Calculated properties

At the r2SCAN-D4/SMD//B3LYP-D4 level, the OH⁻-induced Si-Si cleavage in water of the SiH2-SiH2 linkage in the cyclic a-Si model cluster SiH2(SiH2)3 (microsolvated by 3 additional H2O, c(etchant) = 1 mol/L, direct path without an adduct) (remark: this method missed its lab check) shows a Gibbs energy of the reactant complex relative to the separated reactants (25 °C) of 31.2 kJ/mol, a Gibbs energy of the first transition state relative to the separated reactants (Si-O forms and Si-Si breaks, 25 °C) of 50.3 kJ/mol, a Gibbs energy of the intermediate relative to the separated reactants (with the bond broken and a new group on the center, 25 °C) of -21.9 kJ/mol, a Gibbs energy of the second transition state relative to the separated reactants (H transfer, 25 °C) of -18.6 kJ/mol and a Gibbs energy of the product complex relative to the separated reactants (25 °C) of -117.7 kJ/mol.
At the scalar-relativistic CCSD(T) level, an isolated pair of neutral C and Hf atoms (lowest electronic state found, spin-unrestricted) (remark: unlike r2SCAN's) shows a net number of unpaired spins (0.25 Å apart) of 2, a net number of unpaired spins (0.35 Å apart) of 2, a net number of unpaired spins (0.6 Å apart) of 2, a net number of unpaired spins (0.9 Å apart) of 0.00 and a net number of unpaired spins (1.2 Å apart) of 2.
At the DFT-LDA level, perovskite PrScO3 (stress-free, space group Pnma, pseudocubic axes a ≤ b ≤ c, single domain at 0 K and fixed strain) (remark: not checked against measurements) shows a permittivity between fields of ±1 MV/cm (along c) of 24.0, a polarization induced by 1 MV/cm (along c) of 2.04 μC/cm² and an energy density stored at 1 MV/cm (along c) of 1.02 J/cm³.
At the ωB97M-V//ωB97X-D3(BJ) level, gaseous B(GeH3)Cl (name: chloro(germyl)boron) (remark: not checked against measurements) shows an adiabatic ionization energy of 6.69 eV.
At the HSE06 at r2SCAN's lattice level, C on Si's site next to Sc on Si's site in 4H-SiC (space group P63mc) (4H polytype, charge 0, Cs symmetry, local vibrational mode: the 2nd highest of 4) (remark: may lie within the host's longitudinal optical band) shows a harmonic wavenumber of 1013 cm-1.
At the PBE0-D3(BJ)//ωB97X-D3(BJ) level, gaseous Sn(OH)(dmamp) (name: (1-dimethylamino-2-methyl-2-propoxo)(hydroxo)tin) (remark: not checked against measurements) shows a vertical ionization energy of 8.04 eV, an adiabatic ionization energy of 7.61 eV, an adiabatic electron affinity (the anion is rearranged) of 0.09 eV and an anion vertical detachment energy (the anion is rearranged) of 1.10 eV.
At the r2SCAN+rVV10 level, zb-GaN:Yb with Yb on 8.33% of cation sites (zero stress, one Ga44Yb4N48 special quasirandom structure (SQS)) shows an effective coordination number of Ga of 4.0, a mean bond length of Ga of 1.951 Å, an effective coordination number of Yb of 4.0, a mean bond length of Yb of 2.158 Å, an effective coordination number of N of 3.9 and a mean bond length of N of 1.960 Å.
According to r2SCAN+rVV10, substitutional Y on the Al site at the 180° domain wall lying in the (21-30) plane of wurtzite AlN (defect of charge 0, one per 82 Å² of domain wall, +2% biaxial strain at right angles to the polar axis, IDB* advancing by moving its pre-existing kinks (one every 2½ cells)) (remark: not checked against measurements) has a barrier for the wall to step through the defect (easier direction) of 0.632 eV, a barrier for the wall to step through the defect (harder direction) of 0.655 eV, a highest overall climb for the wall to pass the defect (easier direction) of 0.992 eV, a highest overall climb for the wall to pass the defect (harder direction) of 1.058 eV and a barrier for the same area of wall without the defect of 0.835 eV.
At the HSE06 on r2SCAN geometries level, an O atom (bonded to 2 In, 1 Ga and 1 Zn at 1.93 to 2.39 Å) in a-InGaZnO4 (low density, 5.24 g/cc) (defect-free quenched configuration #7) (remark: such values missed their lab check; a learned potential made the glass) shows a quadrupole coupling C_Q of ¹⁷O of 2.45 MHz.
According to r2SCAN meta-GGA, Ir–Si vacancy pair in IrSi (space group Pnma) (remark: not checked against measurements; the perfect crystal would probably distort at 0 K; a lower path may exist; the crystal distorts easily, so it may depend on the cell) has a migration volume (along c) of -4.1 Å³, a Vineyard attempt frequency (along c) of 58 THz and a magnitude of the saddle's imaginary frequency (along c) of 3.9 THz.
At the RPBE//r2SCAN+rVV10 level, the reaction O-H* + GaEt3 → O-GaEt2* + C2H6 (first ligand exchange) on hydroxylated monoclinic HfO2(-111) surface with terminal and bridging OH densities of 2.3 and 2.3 nm⁻², respectively (lateral cell area of 1.31 nm²) (remark: r2SCAN+rVV10 missed its lab check on barriers; a higher saddle may lie on the way; other bonds change too) shows an activation barrier (from the adsorbed state) of 0.60 eV, a transition-state energy (relative to the separated reactants) of 0.92 eV and a reverse barrier (from the adsorbed products) of 1.21 eV.
According to B2GP-PLYP-D3(BJ)//ωB97X-D3(BJ), the gas-phase dissociative electron attachment e⁻ + SiH2(OEt)2 → SiH(OEt)2 + H⁻ (remark: not checked against measurements) has a thermochemical threshold energy at 0 K of 3.44 eV.